{"formula": "C", "sg": "Fd-3m", "case": "Mn on C's site, charge +1, spin 1, about C3v symmetry, nucleus: C with 4 C at 1.51 to 1.55 Å, 2.56 Å from the atom with the most spin, mean of 12 alike", "xc": "hybrid DFT (HSE06)", "A_iso(¹³C) [MHz]": 10.9, "b(¹³C) (where A∥ = a + 2b) [MHz]": 1.71, "Voronoi spin population of the atom [electrons]": 0.014, "s-projected spin magnetization within the atom's PAW sphere [electrons]": 0.003, "Np↑ − Np↓ in the atom's PAW sphere [electrons]": 0.009}
{"formula": "HfSi(210) surface reaction SiH2CH3* → SiHCH3* + H* (Si-terminated slab, cell edges b < c < a)", "xc": "rev-vdW-DF2", "transition-state Si–H bond length for the bond being broken [Å]": 2.00, "transition-state imaginary-mode wavenumber with immobile slab atoms, sign dropped [1/cm]": 556, "net Bader charge of the adsorbate at the transition state [e]": -0.65, "ΔE_ZPE‡ for the forward reaction [eV]": -0.08}
{"formula": "a-GaZnO (Ga:Zn = 1:1)", "case": "Ga atom (bonded to 4 O at 1.80 to 1.86 Å), defect-free, quenched sample 5", "xc": "DFT (r2SCAN)", "remark": "such values missed their lab check; a learned potential made the glass", "⁷¹Ga NMR quadrupolar coupling parameter C_Q [MHz]": -9.7, "asymmetry parameter η of the electric field gradient tensor": 0.21}
{"formula": "gaseous TiPh(OMe)3", "case": "name: trimethoxo(phenyl)titanium", "xc": "ωB97M-V//ωB97X-D3(BJ)", "E(cation//cation) − E(cation//neutral) [eV]": -0.57}
{"formula": "HfZrO4", "sg": "Pc, #7", "case": "titanium–lanthanum defect pair (Ti_Hf–La_Hf), an ordered alloy, in its lowest form at each charge", "xc": "hybrid DFT (HSE06)", "remark": "not checked against measurements", "ΔEf (q = -1, EF = E_VBM) at a hydrostatic volume change ΔV/V0 = -1.5% [meV]": 227, "ΔEf (q = -1, EF = E_VBM) at a hydrostatic volume change ΔV/V0 = +1.5% [meV]": -233, "strain-induced shift in formation energy under -2% in-plane biaxial strain on (001), q = -1, EF = E_VBM [meV]": 342, "strain-induced shift in formation energy under +2% in-plane biaxial strain on (001), q = -1, EF = E_VBM [meV]": -438, "formation energy relative to the unstrained crystal at -1% strain under [100] uniaxial stress, charge -1, Fermi energy at the valence band edge [meV]": 55, "formation energy relative to the unstrained crystal at +1% strain under [100] uniaxial stress, charge -1, Fermi energy at the valence band edge [meV]": -68}
{"formula": "As vacancy–H complex in the interface region of Al2O3 on the In-terminated (001) surface of InAs", "case": "2.0 Å into the InAs from interface 1, the upper cation-terminated (001) face of InAs against Al2O3", "xc": "HISS", "remark": "one site in one model; shallow levels aren't counted; includes a wider rearrangement of the stack; its depth differs with its charge", "defect charge q stable over the whole InAs bandgap [e]": 2}
{"formula": "intermediate complex in the ligand exchange RhCl(CO)2 + SiF4 → RhF(CO)2 + SiClF3 in the gas phase", "case": "singlet, with both the old and the new bonds", "xc": "r2SCAN-D4//ωB97X-D3(BJ)", "remark": "not checked against measurements", "ΔH_298 with respect to the isolated reactants [kJ mol⁻¹]": -5.8}
{"formula": "initially bare hexagonal La2O3(0001) after adsorption of 11.6 HF per nm²", "case": "removal of one surface atom as H2O(g), 1.20 nm² cell", "xc": "r2SCAN+rVV10", "remark": "not checked against measurements; a rebuilt layer, which a real surface needn't reach; an upper bound", "E_removal (easiest site found, any ligands from the surface) [eV]": 1.06}
{"formula": "IrSi", "sg": "Pnma, #62", "case": "bismuth incorporated on the silicon sublattice", "xc": "RPBE on r2SCAN geometries", "remark": "not checked against measurements", "heat of solution of bismuth (references: bulk Bi and bulk Si) [eV]": 2.82}
{"formula": "third transition state in the aqueous cleavage of the Si-O bond of Si(OSiH3)(OH)2-OH (a cluster model of SiO2) by HF2⁻ with NH4⁺", "case": "3 further explicit waters, etchant at 1 mol/L, its parts already together, associative path; at this point: Si-O breaks", "xc": "B3LYP-D4/C-PCM", "Si–O_LG distance (LG: leaving group) [Å]": 2.238, "imaginary frequency (absolute value) [1/cm]": 123}
{"formula": "reaction Ru(C6H6)(chd)* → Ru(chd)* + C6H6* on Al-terminated RuAl(100) precovered with 22.3 Ru per nm²", "case": "1.61 nm² cell, chd: 1,3-cyclohexadiene", "xc": "rev-vdW-DF2", "remark": "the saddle has no imaginary mode on a rigid slab; the program warned about an electronic state; the search may have missed a lower arrangement of the layer; an earlier saddle may be higher", "transition-state Ru–C bond length for the bond being broken [Å]": 3.02, "net Bader charge of the adsorbate at the transition state [e]": -0.75, "ΔE_ZPE‡ for the forward reaction [eV]": 0.05}
{"formula": "α-cristobalite SiO2(101) surface with 4.9 single silanol groups per nm²", "case": "band of the symmetric C-H stretch of CH3 bonded to C (one mode per cell) at the reacting site after the step O-MoCl4* + BEt3 → O-MoEtCl3* + BEt2Cl (earlier: MoCl5 binds at O-H and loses Cl as HCl), 1.6 nm² cell", "xc": "rev-vdW-DF2", "remark": "such values missed their lab check in r2SCAN+rVV10; the product may have lower forms", "wave number (harmonic) [1/cm]": 2914}
{"formula": "amorphous Nb2O5", "case": "reaction Nb-O + H2S → Nb-SH + H-O of one molecule with one Nb-O bond, at one 3.39 Å bond picked for a low transition state, with the attacked Nb bonded to 5 O, and the leaving O to 2 Nb at angles of 113° and 134° to the bond, at the transition state", "xc": "r2SCAN+rVV10", "remark": "a learned potential made the glass; other bonds change too; the attacked bond doesn't fully break; a higher saddle may lie on the way", "partial charge of the attacked niobium from Bader analysis [e]": 2.73, "AIM charge on the departing oxygen atom [e]": -1.14, "Bader charge on the S atom of the molecule [e]": -0.32, "net Bader charge on the transferring H [e]": 0.35}
{"formula": "bixbyite Y2O3", "case": "zirconium–calcium defect pair (Zr_Y–Ca_Y), in its lowest form at each charge", "xc": "HSEsol", "remark": "not checked against measurements", "acceptor level (0/−1) above Ev [eV]": 5.47, "d(ET − EV)/dp, 0/-1 level [meV/GPa]": 16, "d(EC − ET)/dp, 0/-1 level [meV/GPa]": 11}
{"formula": "NH3 adsorbed on Ir(111) precovered with 1.9 hfac per nm²", "case": "1.61 nm² cell, hfac: hexafluoroacetylacetonate", "xc": "optB88-vdW//rev-vdW-DF2", "remark": "the same calculation in rev-vdW-DF2 missed its lab check on clean surfaces; the clean surface's cell may differ in width", "adsorption energy relative to that on the clean surface (positive = destabilized) [eV]": -0.25}
{"formula": "Pb monomer on monolayer MoTe2", "xc": "r2SCAN+rVV10", "distance to the closest Te atom at the energetically most favorable site [Å]": 2.92, "height above the topmost atom of the clean surface at the most stable adsorption site [Å]": 2.84, "Bader charge at the preferred adsorption site [e]": 0.16, "absolute value of the Hirshfeld-projected spin moment on the adatom, most stable site [Bohr magnetons]": 1.39}
{"formula": "bare (111)-oriented copper surface", "case": "C atom (bonded to 3 H and Si; one of 3 alike) of intact adsorbed trimethyl(pyrrolidino)silane, coverage 0.67 per nm²", "xc": "RPBE ΔSCF on r2SCAN+rVV10 geometries", "remark": "not checked against measurements", "core-level C 1s binding-energy shift (relative to C bonded to 3 H and Si in gaseous SiMe3(NC4H8), after adding the adsorbate-free surface's work function) [eV]": -0.93}
{"formula": "a shorted capacitor of polar (Pca21) Hf0.5Zr0.5O2 (001) between Ti-ended TiN(111) electrodes", "case": "8 cation planes thick, ordered alloy, rock-salt TiN strained to fit the film, abrupt single-domain model, polarization counted from cubic fluorite, with Ru in place of the metal of the electrode's first plane at its top interface, polarized away from the top interface", "xc": "r2SCAN+rVV10", "remark": "not checked against measurements; the film became distorted at an interface", "zero-field surface-normal polarization of the local structure at mid-thickness (cubic fluorite taken as P = 0) [μC cm⁻²]": 45.0, "electric displacement field at the center of the film [μC cm⁻²]": 42.4, "perpendicular strain ε⊥ at the centre of the film, measured from bulk with the same in-plane lattice [%]": 0.3, "average out-of-plane polar displacement of cations relative to anions in the bulk [Å]": 0.29}
{"formula": "V_Si near the SiO2/4H-SiC(11-20) interface", "case": "5.3 Å into the 4H-SiC from interface 1, at a site bonded to 4 C", "xc": "TASK", "remark": "one site in one model; shallow levels aren't counted; the defect moves or rebonds away from this site", "most stable defect charge state at the valence-band edge of 4H-SiC [e]": 2, "q at EF = E_CBM (4H-SiC) [e]": -3}
{"formula": "NbN", "sg": "Fm-3m", "case": "in tension along [211], other stresses relaxed", "xc": "DFT (r2SCAN)", "remark": "in r2SCAN the structure is unstable, or nearly so, even before it's strained", "volume change at 15% tensile strain [%]": 3.4, "volume change at 17.5% tensile strain [%]": 4.4, "volume change at 20% tensile strain [%]": 5.5, "volume change at 22.5% tensile strain [%]": 6.8, "volume change at 25% tensile strain [%]": 8.1, "volume change at 26.2% tensile strain [%]": 8.8}
{"formula": "a-GaZnO (Ga:Zn = 1:2)", "case": "O atom (bonded to 1 Ga and 3 Zn; 3.88 Å from the defect) at interstitial H (charge +1; as a hydroxyl; nearest metals Zn at 2.4 Å, Zn at 2.4 Å, Zn at 2.4 Å, Ga at 2.6 Å and Zn at 2.8 Å)", "xc": "DFT (r2SCAN)", "remark": "not checked against measurements; a learned potential made the glass; includes a lasting rearrangement of the glass; without the cell's charged background, about 0.2 eV higher per unit of positive charge; with the core hole its sign may differ", "O 1s binding energy shift in the initial-state approximation, relative to the O mean in the pristine film [eV]": -0.14, "defect-induced initial-state shift in the O 1s binding energy of the same atom [eV]": 0.06}
{"formula": "ZrSiO4 glass", "case": "reaction Si-O + NH3 → Si-NH2 + H-O of one molecule with one Si-O bond, at one 1.64 Å bond picked for a low transition state, with the attacked Si bonded to 4 O, and the leaving O to 1 Si and 2 Zr at angles of 100° and 137° to the bond", "xc": "rev-vdW-DF2 on r2SCAN+rVV10 geometries", "remark": "the same calculation in r2SCAN+rVV10 missed its lab check on reaction energies; a learned potential made the glass; other bonds change too; the search is unsure in glasses with a metal", "E(product) − E(empty glass) − E(free molecule) [eV]": -0.15}
{"formula": "TS3 for Si-N bond rupture in Si(CH3)(NH2)2-NHSiH3, a cluster representing SiCN, by H3PO4 together with H3O⁺ in aqueous solution", "case": "3 further explicit waters, etchant at 1 mol/L, its parts already together, associative path; at this point: Si-N breaks", "xc": "B3LYP-D4/C-PCM", "Si–N_LG distance (LG: leaving group) [Å]": 3.134, "imaginary frequency (absolute value) [1/cm]": 46}
{"formula": "a free-standing (001) film of 6 cation layers cut from monoclinic (P21/c) ZrO2", "case": "with 3 H2O taken up on each face per 27 Å² cell", "xc": "r2SCAN+rVV10", "remark": "not checked against measurements", "diagonal component of the surface stress tensor along the 5.13 Å cell edge (tension positive) [N/m]": -1.14, "surface stress in the in-plane direction orthogonal to the 5.13 Å edge of the surface cell (positive values tensile) [N/m]": -4.89, "magnitude of the surface stress fxy (x along the 5.13 Å cell edge) [N/m]": 1.25}
{"formula": "the second intermediate in the aqueous cleavage of the Si-O bond of Si(OSiH3)2(OH)-OH (a cluster model of SiO2) by HF with H3PO4", "case": "3 further explicit waters, etchant at 1 mol/L, its parts already together, associative path; at this point: adduct", "xc": "ωB97M-V/SMD//B3LYP-D4", "Wiberg bond index of the Si–O bond to the leaving group": 0.53, "charge of the central Si in Knizia's intrinsic atomic orbital scheme [e]": 1.92, "IAO partial charge of the leaving oxygen atom [e]": -0.71, "WBI of the newly formed Si–F bond": 0.51}
{"formula": "amorphous In-Ga-Zn oxide (In:Ga:Zn = 5:1:6)", "case": "O atom (bonded to 1 Ga and 3 Zn; 3.34 Å from the defect) at an O vacancy with one H 2.7 Å away (charge -1; as H on metal; the missing O was bonded to 1 In, 1 Ga and 1 Zn; the metals nearest to the vacant site are Ga at 1.6 Å, Zn at 1.7 Å, In at 2.3 Å, Zn at 3.2 Å and Zn at 3.7 Å)", "xc": "HSE06 on r2SCAN geometries", "remark": "such values missed their lab check; a learned potential made the glass; it may ionize in a larger cell; metals trap two of the electrons, and in HSE06 such forms are almost never as stable as charge +1", "¹⁷O quadrupolar coupling constant C_Q [MHz]": -2.87}
{"formula": "SiHI2 + HF abstraction channel of the gas-phase F + SiH2I2 reaction", "xc": "ωB97X-D3(BJ)", "distance between the newly bonded F and H atoms in the second product [Å]": 0.93, "MBO of the newly formed F–H bond in product 2": 0.97, "Hirshfeld partial charge q(F) in the second product [e]": -0.22}
{"formula": "orthorhombic MgZnO2 (Pmc2₁) doped with Ga at 3.12% of the Mg sites, i.e. 6.6×10²⁰ Ga per cm³", "case": "ordered alloy, periodic array of neutral dopants, at the undoped r2SCAN lattice, no spin-orbit coupling", "xc": "DFT (r2SCAN)", "remark": "not checked against measurements", "height of the Fermi level above the conduction band bottom for rigid-band doping of the pure crystal to the same free-electron density [eV]": 0.752, "rigid-band density of states at the Fermi level of the undoped host at the same electron concentration [per eV per cm³]": 1.6e+21}
{"formula": "MoBr4···CH3OH precursor complex on the gas-phase oxidative-addition pathway to MoH(CH3O)Br4", "case": "triplet", "xc": "ωB97M-V//ωB97X-D3(BJ)", "remark": "not checked against measurements", "ΔH_298 with respect to the isolated reactants [kJ mol⁻¹]": -73.1}
{"formula": "the reaction Al(CH3)3Cl* + TiCl3* → Al(CH3)2Cl* + Ti(CH3)Cl3* on Al-terminated Al3Ti(110)", "xc": "RPBE//rev-vdW-DF2", "remark": "the path's real top is probably higher; only an estimate, as no saddle converged", "ETS − EIS, with the reactants adsorbed separately as the initial state [eV]": 0.08}
{"formula": "3C-SiC (F-43m) with O on 3.12% of the C sites (1.5×10²¹ cm⁻³)", "case": "periodic array of neutral dopants, at the undoped r2SCAN lattice, site symmetry 3m, no spin-orbit coupling", "xc": "HSE06 on r2SCAN geometries", "remark": "not checked against measurements; another form is close in energy, and other methods may prefer it", "height of the Fermi level above the conduction band bottom for rigid-band doping of the pure crystal to the same free-electron density [eV]": 0.983, "rigid-band density of states at the Fermi level of the undoped host at the same electron concentration [per eV per cm³]": 5.4e+21}
{"formula": "a-InZnO (In:Zn = 1:1)", "case": "H atom (neighbours Zn at 1.68 Å (which has 3 O), In at 2.08 Å (5 O); nearest O at 2.74 and 2.76 Å) at an O vacancy holding one H (charge +1; as H on metal; the missing O was bonded to 2 In and 2 Zn; nearest metals Zn at 1.9 Å, In at 2.1 Å, Zn at 2.6 Å, In at 3.0 Å and In at 3.6 Å)", "xc": "DFT (r2SCAN)", "remark": "such values missed their lab check, which had only other elements; a learned potential made the glass", "²H NMR quadrupolar coupling parameter C_Q [MHz]": 0.045, "asymmetry parameter η of the electric field gradient tensor": 0.37}